formula; space group; system; theory; dNN(Ta–Ga) at q = +2 [Å]; dNN(Ta–Ga) at q = +1 [Å]; dNN(Ta–Ga) at q = 0 [Å]
ordered Ga0.5Al0.5Sb; P-4m2, tetragonal; interstitial Ta, alloy with an ordered atomic arrangement; DD-RSH-CAM; 2.77; 2.66; 2.62